DFT results

| Compound | Space group | Case | Theory | Remark | Average electron effective mass [mₑ] |
|---|---|---|---|---|---|
| Li₂TiMoO₆ | Pmm2 | - | DFT-r2SCAN | doubtful | 0.74 |
| ordered GaTe₀.₅Se₀.₅ | P3m1 | uniaxial strain ε = -0.8% along [11-20] | PBE+D3(BJ) | doubtful: the gap is so narrow that the bands may be inverted | 0.07 |
| ordered Sn₀.₅Si₀.₅C | P3m1 | uniaxial strain ε = +1.5% along [1-100] | DFT-PBEsol | - | 0.39 |
| MgScGaO4 | R3m | - | WC | - | 0.41 |
| SnO | - | sheet | rSCAN | doubtful: it relaxed to a cell whose proportions differ from the given one's by over 8% | 0.53 |
| CdHg₂Zn₂S₅ | Imm2 | under biaxial strain of -0.75% in the (010) plane | PBE+D3(BJ) | - | 0.09 |
| Ga2AlN3 | Cmc21 | -0.8% biaxial strain in the (001) plane | DFT-PBEsol | - | 0.23 |
| LuTaO₄ | P2₁ | - | DFT-PBE | doubtful | 2.03 |
| HfGeSi₄N₈ | Pm | under biaxial strain of -2.4% in the (001) plane | DFT-PBE | doubtful | 1.72 |
| PbSeO₃ | - | two-dimensional structure | DFT-PBEsol | - | 1.05 |
| chalcopyrite MgSnAs₂ | - | - | r2SCAN+D3(BJ) | - | 0.09 |
| Ga₂Al₅As₇ | C2 | - | DFT-PBEsol | doubtful | 0.32 |